DFT results

Q: What does DFT-PBEsol give for orthorhombic V3Ag (space group #65)?
A: The bulk modulus is 175 GPa.

Q: What does SevenNet-l3i5 (machine-learned potential) give for hexagonal LaCu2Ag3 (space group #191)?
A: The bulk modulus is 81 GPa.

Q: What does rVV10 give for Hf3SSe5 (space group P31m)?
A: The bulk modulus is 36 GPa.

Q: What does PET-MAD-S 1.6 (machine-learned potential) give for CsNaGe2F6 (space group Pm)?
A: The bulk modulus is 8 GPa.